DFT results

- O2 Si1 (space group Pnnm): r2SCAN mean Bader atomic volume of silicon 2.7 Å3, mean Bader atomic volume of oxygen 18.7 Å3